Calculated properties

Calculations on an In atom (neighbours O at 2.05, 2.14, 2.17, 2.22 and 2.27 Å; nearest metal In at 3.22 Å; 4.26 Å from the defect) at an O vacancy (charge +1; the missing O was bonded to 3 In and 1 Ga; nearest metals In at 1.5 Å, In at 2.1 Å, In at 2.4 Å, Ga at 2.8 Å and In at 3.6 Å) in a-InGaZnO4 (cooling rate 270 K/ps) with LAK on r2SCAN geometries (remark: a learned potential made the glass; this form is never the stable one in HSE06) yield a s contribution to the local spin moment in the PAW sphere of 0.005 electrons, a p-orbital spin population in the atom's PAW sphere of 0.003 electrons and a d-projected spin population within the atomic PAW sphere of 0.001 electrons. With rev-vdW-DF2//r2SCAN+rVV10, we obtain for the reaction In(NMe2)2* + F* → In vacancy + InF(NMe2)2(g) at a top In atom (originally bonded to 6 F) on InF3(01-12) (1.17 nm² cell) (remark: not checked against measurements) an energy cost of releasing the etch product from the surface into the gas phase of 4.17 eV. Calculations on the aqueous cleavage of the Si-O bond of SiF3-OPO(OH)2 (a cluster model of phosphosilicate glass) by F⁻ (with 3 extra explicit water molecules and 1 M etchant, via an associative route) with ωB97M-V/C-PCM//B3LYP-D4 (remark: this method missed its lab check) yield an effective activation Gibbs energy at 25 °C (maximum rise above the lowest preceding minimum, reactants and off-path minima included) of 37.5 kJ mol⁻¹ and a per-bond log10 TST rate (rate in s⁻¹) for 1 M etchant at T = 25 °C of 6.2. With rev-vdW-DF2, we obtain for free-standing 2H-WTe2 monolayer with an Te interstitial inside the layer a most stable charge state for E_F at midgap of 0.00 e. With DFT (PBEsol), we obtain for rutile TiO2 with 1 Ti replaced by Ge in a supercell of 8 formula units ((110) film at +2% biaxial strain, space group Cm, the ideal rutile cell's axes a ≤ b) (remark: not checked against measurements; functionals disagree on whether it's polar; for one orientation of the dopants; undoped rutile TiO2 comes out much too soft; includes local shifts around the defects) a site-averaged Ti polar displacement δ_a of 0.021 Å, an average polar displacement of Ti along b of 0.021 Å and an average polar displacement of Ti along c of 0.043 Å. Calculations on H loss from hfac* to give CF3C(O)CC(CF3)O* and H* on the (0001) surface of ruthenium (hfac: hexafluoroacetylacetonate) with rev-vdW-DF2 yield a d(C–H) at the transition state for the bond being cleaved of 1.61 Å, a TS imaginary mode frequency with a frozen slab (absolute value) of 866 cm-1, a net Bader charge of the adsorbate at the transition state of -1.36 e and a zero-point energy contribution to the forward activation barrier of -0.17 eV. With rev-vdW-DF2, we obtain for the dissociation step *CC(O)CHCO → *OCCHCO + *C on the (0001) facet of Co a carbon–carbon distance in the transition structure (bond being broken) of 1.92 Å, a TS imaginary mode frequency with a frozen slab (absolute value) of 438 cm-1, a net Bader charge of the adsorbate at the transition state of -1.62 e and a zero-point energy contribution to the forward activation barrier of -0.07 eV. With HSE06 on r2SCAN geometries, we obtain for a Zn atom (bonded to 4 O; 2.43 Å from the defect) at interstitial H (charge -1; as a hydroxyl; nearest metals Zn at 2.4 Å, Zn at 2.4 Å, Zn at 2.6 Å, In at 2.9 Å and In at 3.0 Å) in amorphous phase of In-Ga-Zn-O with 2:1:2 cation stoichiometry (remark: such values missed their lab check; a learned potential made the glass; it may ionize in a larger cell; metals trap two of the electrons, and in HSE06 such forms are almost never as stable as charge +1; includes a lasting rearrangement of the glass) an electric quadrupole interaction constant C_Q(⁶⁷Zn) of -25.0 MHz. With transition-state theory on PBEsol with r2SCAN+rVV10's prefactor, we obtain for a single Cu adatom on Si(111), with one H on each top Si atom (remark: the same calculation in r2SCAN+rVV10 missed its lab check on barriers; the adatom is metastable, as it's lower once it enters or rearranges the surface) a rate constant k_hop(25 °C) per path, easiest direction of 1.5e+10 s⁻¹ and a rate constant k_hop(100 °C) per path, easiest direction of 4.3e+10 s⁻¹. Calculations on a Zn atom (neighbours O at 1.90, 1.90, 2.09 and 2.13 Å; nearest metal Ga at 2.74 Å; 2.23 Å from the defect) at an O vacancy (charge +1; the missing O was bonded to 1 Ga and 3 Zn; nearest metals Ga at 1.5 Å, Zn at 1.9 Å, Zn at 2.2 Å, Zn at 2.3 Å and Zn at 3.4 Å) in a-Ga-Zn-O (cation ratio Ga:Zn = 1:5) with LAK on r2SCAN geometries (remark: not checked against measurements; a learned potential made the glass; the isotropic part lacks core polarization; this form is never the stable one in HSE06) yield a ⁶⁷Zn isotropic hyperfine parameter A_iso of -14.0 MHz, a ⁶⁷Zn hyperfine coupling A_xx (smallest-magnitude principal value) of -11.7 MHz, a principal ⁶⁷Zn hyperfine coupling constant of intermediate magnitude of -13.9 MHz and a ⁶⁷Zn hyperfine tensor eigenvalue of greatest magnitude of -16.4 MHz. Calculations on the gas-phase dissociative electron attachment e⁻ + n-C3F7 → C3F6⁻ + F (parent molecule: heptafluoropropyl radical) with B2GP-PLYP-D3(BJ)//ωB97X-D3(BJ) (remark: not checked against measurements) yield a thermochemical reaction threshold ΔE(0 K) of 2.21 eV. With LAK + Boltzmann transport with a constant relaxation time, we obtain for ThCr2Si2-type Co2Si2Sr (I4/mmm) (geometry optimized at the r²SCAN level) (remark: the same calculation in r2SCAN missed its lab check on Hall coefficients for a constant mean free path; the mean Hall coefficient's sign depends on the scattering that is assumed) an ordinary low-field Hall coefficient R_H for B ∥ a at 295 K (negative for electrons) of 5.05 ×10⁻¹⁰ m³/C, a low-field ordinary R_H (295 K, H ∥ c) of -2.06 ×10⁻¹⁰ m³/C and an ordinary ⟨R_H⟩ (295 K, B → 0, orientation average) of 2.68 ×10⁻¹⁰ m³/C. With ωB97M-V//ωB97X-D3(BJ), we obtain for dissociative ionization of gaseous SiF2(NH2)2 into SiF(NH2)2 + F⁺ + 2 e⁻ by electron impact (remark: not checked against measurements) a thermochemical reaction threshold ΔE(0 K) of 24.54 eV. Calculations on an O atom (neighbours Zn at 2.02 Å (which has 5 O), In at 2.09 Å (4 O), In at 2.32 Å (5 O), In at 2.33 Å (5 O); 2.53 Å from the defect) at an O vacancy (charge +2; the missing O was bonded to 1 In, 1 Ga and 1 Zn; nearest metals Zn at 2.1 Å, Ga at 2.4 Å, In at 2.5 Å, In at 3.0 Å and Zn at 3.0 Å) in amorphous phase of In-Ga-Zn-O with 4:2:3 cation stoichiometry with LAK with a full core hole on r2SCAN geometries (remark: such values missed their lab check; a learned potential made the glass) yield an O K-edge absorption onset shift relative to the same atom without the defect of -1.04 eV and an E_centroid(with defect) − E_centroid(without defect) for the same atom's O K-edge absorption of -0.21 eV. With HSE06 hybrid DFT, we obtain for Pb-doped monoclinic HfO2 (P21/c) with Pb on 3.12% of cation sites and charge-compensating vacancies on 1.56% of O sites (fully relaxed, single Hf31PbO63 SQS) a mean static dielectric constant at fixed strain of 17.5, a lowest principal static κ at fixed strain of 15.0, an intermediate principal static dielectric constant (strain-clamped) of 18.3 and a largest eigenvalue of the static dielectric tensor at fixed strain of 19.3. With r2SCAN meta-GGA, we obtain for an interstitial Ru atom in hydrogenated amorphous carbon (a-C:H) containing 36 at.% H (for q = 0, averaged over cells with only the lowest-energy site of each counted) (remark: this method missed its lab check; the glass is a bond-switching model) a first-neighbour distance of the Ru atom of 1.85 Å. With ωB97M-V/SMD//B3LYP-D4, we obtain for transition state 2 for aqueous-phase rupture of the In–O bond by F⁻ in an In(OH)F(H2O)-OIn(OH)2(H2O) cluster representing In2O3 (3 further explicit waters, etchant at 1 mol/L, a path on which the metal first binds the new group; at this point: In-O breaks) a WBI of the In–O bond to the leaving group of 0.07, an IAO atomic charge at the In centre of 1.61 e and an IAO partial charge of the leaving oxygen atom of -1.00 e. Calculations on a single Ru adatom on Pt(111) with DFT (PBEsol) (remark: the same calculation in r2SCAN+rVV10 missed its lab check on metal adatoms) yield an atomic adsorption energy with respect to the isolated atom (negative means binding) of -5.271 eV. With ωB97M-V//ωB97X-D3(BJ), we obtain for the reaction of TiBr4 with SiHCl3 to form Ti(SiCl3)Br3 and HBr in the gas phase (remark: not checked against measurements) an activation enthalpy at 298 K relative to the separated reactants on the singlet surface of 203.6 kJ mol⁻¹. Calculations on MoO2Cl2 adsorbed on a full inhibitor layer of butylphosphonic acid (bound by BuPO3H2 + OH* → PC4H10O3* + H2O; 3.4 per nm²) on amorphous MoO3, OH coverage 4.1 nm⁻² (native MoOx model) (supercell area 1.46 nm², p_gas = 10 Pa) with transition-state theory on HSE06-D3(BJ)//r2SCAN+rVV10 (remark: not checked against measurements; one patch of a glass that a learned potential made; with estimated vibrations) yield a log10 θ_mol,eq (fractional, non-reactive) at 400 °C of -8.9. With r2SCAN meta-GGA, we obtain for O bound to the N vacancy in TiAlN2 (titanium aluminum nitride) (I4_1/amd) (O coordinated by 3 Al and 3 Ti) an O vibrational energy ħω (lowest of three modes, frozen host lattice) of 40 meV, an O LVM energy (middle of 3 modes, fixed host) of 55 meV and a highest O vibrational frequency ħω in the rigid-lattice approximation of 59 meV. Calculations on a Hf atom (in C6H18HfN3; bonded to 3 N, and to 3 O of the surface) of the adsorbed product of the step Hf(NMe2)4 → Hf(NMe2)3* + NMe2* on bare monoclinic ZrO2(-111) (coverage 0.75 per nm²) with HSE06 ΔSCF on r2SCAN+rVV10 geometries (remark: not checked against measurements; the product may have lower forms; less sure for a transition metal in a compound) yield a Hf 4f7/2 core-level binding energy shift relative to hafnium bonded to 4 nitrogen atoms in gas-phase tetrakis(dimethylamido)hafnium of 0.71 eV. With HISS, we obtain for In vacancy with 2 added H atoms near the amorphous HfO2/amorphous In3GaZn2O8 interface (3.2 Å from interface 1 on the amorphous In3GaZn2O8 side) (remark: one site in one model; a metastable level in HSE06; the passivant doesn't stay bonded at the defect; the same calculation in HSE06 missed its lab check) a defect level (+1/0) above E_V of a-In3GaZn2O8 of 1.79 eV. Calculations on gaseous SiH2(OMe)2⁺ (doublet, cation of: dimethoxysilane) with ωB97X-D3(BJ) yield an O–Si–O angle of 108 °. With ωB97M-V//ωB97X-D3(BJ), we obtain for the gas-phase dissociation WO2Me2 → W(O)Me2 + O (remark: not checked against measurements; a ground state's spin is unsure) a 0 K bond dissociation energy of 7.55 eV. Calculations on the reaction HfCl4 → HfCl3* + Cl* at a full inhibitor layer of bis(dimethylamino)dimethylsilane (bound by SiMe2(NMe2)2 + H* → SiC4H12N* + C2H7N; 1.7 per nm²) on amorphous HfO2 surface with an OH density of 6.7 nm⁻² (supercell area 1.19 nm², p_gas = 10 Pa) with transition-state theory on optB88-vdW//r2SCAN+rVV10 (remark: not checked against measurements; includes a rearrangement of the surface; one patch of a glass that a learned potential made; with estimated vibrations) yield a log10 of the surface reaction rate constant relative to the adsorbed state, k in s⁻¹, T = 250 °C of 1.2. Calculations on an O atom (neighbours Zn at 2.02 Å (which has 4 O), In at 2.15 Å (5 O), In at 2.17 Å (5 O), In at 2.22 Å (6 O); H at 2.26 Å; 2.26 Å from the defect) at interstitial H (charge -1; as H on metal; nearest metals In at 1.7 Å, In at 2.2 Å, Zn at 2.3 Å, Zn at 3.4 Å and In at 3.5 Å) in amorphous In-Ga-Zn oxide (In:Ga:Zn = 10:1:1) with HSE06 on r2SCAN geometries (remark: such values missed their lab check; a learned potential made the glass; usually not the lowest form at this charge; includes a lasting rearrangement of the glass) yield an oxygen-17 quadrupolar coupling C_Q of -2.66 MHz and an asymmetry η_Q of the quadrupole coupling tensor of 0.09. Calculations on gaseous FeH2(CO)2 (name: dicarbonyldihydridoiron) with ωB97M-V//ωB97X-D3(BJ) (remark: not checked against measurements; spin-contaminated) yield a vertical detachment energy of the anion of 2.21 eV. With rev-vdW-DF2, we obtain for CH3OH on F/Ir(111) at an F precoverage of 3.9 atoms/nm² (in-plane cell area 1.03 nm²) a nearest surface Ir distance from adsorbate O of 2.12 Å, a C-H bond length of the adsorbed species of 1.10 Å, a C-O bond length of the adsorbed species of 1.45 Å and an O-H bond length of the adsorbed species of 1.02 Å. With ωB97M-V//ωB97X-D3(BJ), we obtain for the gas-phase dissociation EtSH⁺ → CH2CH2SH + H⁺ (parent molecule: ethanethiol) (remark: not checked against measurements) a dissociation energy D_0 of 8.54 eV. Calculations on the reaction [C4H10N]* + MoO2Cl2 → Cl* + [C4H10N]MoO2Cl* at a full inhibitor layer of butylamine (bound by BuNH2 → C4H10N* + ½ H2; 5.9 per nm²), less one molecule per cell, on bare Mo(110) (1.54 nm² cell, gas at 10 Pa) with transition-state theory on rev-vdW-DF2//r2SCAN+rVV10 (remark: not checked against measurements; from a constrained structure, not a true saddle; other bonds change too; the adsorbed precursor is ionized, so this holds only at about one per cell; the top may be a constrained point on the way into the layer; with estimated vibrations) yield a log10 of the site-normalised net rate (s⁻¹) at 250 °C, parallel reactions not considered of -3.4, a log10 of the site-normalised net rate (s⁻¹) at 400 °C, parallel reactions not considered of -2.8 and a log10 of the site-normalised net rate (s⁻¹) at 550 °C, parallel reactions not considered of -2.3. With ωB97M-V//ωB97X-D3(BJ), we obtain for the gas-phase dissociation i-C3F7CN⁻ (much stretched) → i-C3F7 + CN⁻ (parent molecule: heptafluoroisobutyronitrile) (remark: not checked against measurements) a dissociation energy D_0 of 1.97 eV.